First-principles data

| Crystal | System | Theory | Remark | Minimum single-hop migration barrier of H among metal sites, q = -1 [eV] |
|---|---|---|---|---|
| interstitial hydrogen in low-density amorphous InGaZnO4 (5.24 g/cm³) | mean over 4 sampled sites with 1 Ga nearby | HSE06 hybrid DFT | a learned potential made the glass; not checked against measurements; in r2SCAN it would probably ionise first at some sites | 0.72 |